{"compound": "La6TiNbBi10", "space_group": "P-31m", "system": "+1% biaxial strain in the (0001) plane, other dimensions held", "method": "PBEsol", "density of states within about 0.4 eV of the Fermi level [states/eV per atom]": 0.589, "mean in-plane stress, positive in tension [GPa]": 1.338}
{"compound": "Ca2Co3Au", "space_group": "R-3m", "method": "PBEsol", "longitudinal speed of sound in a polycrystal [km/s]": 4.638, "transverse speed of sound in a polycrystal [km/s]": 2.464, "elastic Debye temperature [K]": 324.2}
{"compound": "PdGeSe4", "space_group": "P2/m", "method": "HSE06+D3(BJ)", "remark": "doubtful: it includes the strain energy of another functional's geometry", "formation energy [eV/atom]": -0.26}
{"compound": "Co3Ni2AgIn2", "space_group": "R3m", "method": "HSE06", "magnetic moment [μB/atom]": 0.93}
{"compound": "V5Pd", "space_group": "P4/mmm", "system": "+1.6% biaxial strain in the (001) plane", "method": "r²SCAN", "density of states within about 0.2 eV of the Fermi level [states/eV per atom]": 1.037, "energy relative to the unstrained cell [meV/atom]": 6.141, "mean in-plane stress, positive in tension [GPa]": 4.641}
{"compound": "W2NbS6", "space_group": "P-6m2", "method": "rVV10", "density of states within about 0.2 eV of the Fermi level [states/eV per atom]": 0.328}
{"compound": "Ta2Si2CGe3", "space_group": "Cmm2", "method": "MS-B86bl", "density of states within about 0.2 eV of the Fermi level [states/eV per atom]": 0.575}
{"compound": "BaSb5O8", "space_group": "P4/m", "method": "PBEsol", "formation energy [eV/atom]": -1.34}